First-principles data

Au (Fm-3m), free-standing [110] NW (diameter 0.55 nm), longitudinal transport at 300 K, 4 atoms per period | RPBE on rescaled r²SCAN geometries (remark: not checked against measurements) | ballistic Landauer conductance 3.00 G₀ | ballistic conductance per unit cross-sectional area 0.933 ×10¹⁵ S/m² | conductance per unit cross section relative to bulk in the ballistic limit 1.07 | electrical conductivity normalized to the bulk value for the same constant relaxation time 1.02
Ta (Im-3m), free-standing [100] NW (diameter 0.65 nm), longitudinal transport at 300 K, 6 atoms per period | DFT (r2SCAN) (remark: not checked against measurements) | ballistic Landauer conductance 7.70 G₀ | ballistic conductance per unit cross-sectional area 1.82 ×10¹⁵ S/m² | conductance per unit cross section relative to bulk in the ballistic limit 1.03 | electrical conductivity normalized to the bulk value for the same constant relaxation time 0.991